Simulation summary

formula  space group  method  result
Sc₅MgPd₄  P4/mmm  r2SCAN  nearest neighbours (Sc–Pd) 2.80 Å; nearest neighbours (Sc–Mg) 3.20 Å
CsErZnTe₃  Cmcm  r²SCAN+rVV10  nearest neighbours (Zn–Te) 2.63 Å; nearest neighbours (Er–Te) 3.04 Å; nearest neighbours (Cs–Te) 3.81 Å